Calculated properties

Calculations on the surface reaction NH3* → NH2* + H* over Ru(0001) in the presence of 2.5 adsorbed acac groups per nm² (1.59 nm² cell, acac: acetylacetonate) with RPBE//rev-vdW-DF2 (remark: the barrier may be too high, as the path starts above the reactants' lowest state) yield an E_TS − E_IS, with the adsorbed reactant as initial state of 2.01 eV, a reverse activation energy relative to the separately adsorbed products of 1.80 eV and an energy of the activated complex relative to the reactant in the gas phase of 1.19 eV.